DFT results

## Si(100)-(2×1), with one Br on each dimer atom, recoil ejection of Br from the surface, kick along the outward normal to the Br atom, which has 1 Br-Si bond to the surface and is outermost, 1.18 nm² cell at 0 K
DFT-r2SCAN results
remark: Bader's method divides the host's own bonds unreliably
average QTAIM charge of the Si atoms directly bonded to it before the impulse: 0.59 e